Computed values

When Li2Tl2SnTe4 (P42/mcm) is calculated with HSE06, the calculated lowest direct bandgap is 1.06 eV and the calculated energy gap including spin-orbit interaction is 0.69 eV.
We ran HSE06 on Ag2SnTe2Se (Cmc21) and found that its calculated lowest direct bandgap is 0.54 eV and its calculated energy gap including spin-orbit interaction is 0.37 eV.